Compound, System, Functional, Remark, Transition level above valence band of monolayer MoS2 (+1/0) [eV]
interstitial oxygen near the interface between amorphous HfO2 and monolayer MoS2, "3.7 Å from interface 2 in a-HfO2, coordinated by 1 Hf and 1 O in the +1 charge state and by 3 Hf in the -2 charge state", HISS, one site in one model; one charge is only metastable; the glass itself may hold the carrier; the defect moves or rebonds away from this site; its depth differs with its charge; the same calculation in HSE06 missed its lab check, -0.19